Simulation summary

At the HSE06 level, the Sc-W pair (Sc_Hf–W_Hf) in baddeleyite-type hafnium oxide (charge +2, spin 1/2, about C1 symmetry, nucleus: Hf with 7 O at 2.04 to 2.25 Å, 2.25 Å from the atom with the most spin) shows an atomic spin population (Voronoi partitioning) of -0.011 electrons, an atomic p spin population ρp (PAW sphere) of -0.001 electrons and a d-projected spin magnetization within the atom's PAW sphere of -0.011 electrons.